DFT results

trigonal VMoS4 [P-3m1, no. 164], +1% [1-100] uniaxial strain | LAK | magnetic moment: 0.16 μ_B/atom
Mn2Fe5Pt [Amm2], on the lattice of Mn2Fe5Ni | revPBE | magnetic moment: 1.82 μ_B/atom
trigonal FeCuOS [P3m1, no. 156], keeping the CuFeOSe lattice | PBE | magnetic moment: 1.09 μ_B/atom
rhombohedral AgCrS2 (silver chromium disulfide) [R3m, no. 160], under biaxial strain of -4.5% in the (0001) plane, other dimensions fixed | PBEsol | magnetic moment: 0.74 μ_B/atom